Computed values

formula  space group  theory  result
α-Li3BN2  -  r2SCAN shifted to the HSE06 gap  refractive index at long wavelengths 1.92; electronic permittivity 3.67; refractive index at 589 nm 1.96; birefringence at long wavelengths 0.112; birefringence at 589 nm 0.119; Abbe number 28
Pd3Se4  C2/m  HSE06  calculated band gap 0.00 eV